Calculations on the reaction Hf(cyclo[CCHCHCHCH])CpCl* → Hf(cyclo[CCHCHCHCH])(Cp)* + Cl* on Hf/N-terminated HfN(100) with RPBE//rev-vdW-DF2 yield an activation barrier relative to the adsorbed reactant of 0.81 eV.
Calculations on the reaction Ru(cymene)(chd)* → Ru(chd)* + cymene* on Ru(0001) precovered with 5.0 H per nm² (1.59 nm² cell, chd: 1,3-cyclohexadiene, cymene: p-cymene) with rev-vdW-DF2 (remark: this method missed its lab check on clean surfaces' barriers; the search may have missed a lower arrangement of the layer; DFT didn't follow the whole path) yield an activation barrier relative to the adsorbed reactant of 1.05 eV.
Calculations on the dissociation of adsorbed MoOI$_{2}$ into adsorbed MoI$_{2}$ and O on Mo/Si-terminated tetragonal MoSi$_{2}$(110) with optB88-vdW//rev-vdW-DF2 (remark: the same calculation in rev-vdW-DF2 missed its lab check) yield an activation barrier relative to the adsorbed reactant of 1.05 eV.
With rev-vdW-DF2, we obtain for the reaction SiC(CH3)(NCH3)2* → Me-amd* + Si* on Ni/Si-terminated NiSi(010) (axes b < a < c) (Me-amd: N,N'-dimethylacetamidinate) (remark: this method missed its lab check; the surface itself rearranges; a pose that displaces a surface atom is lower) an activation barrier relative to the adsorbed reactant of 0.27 eV.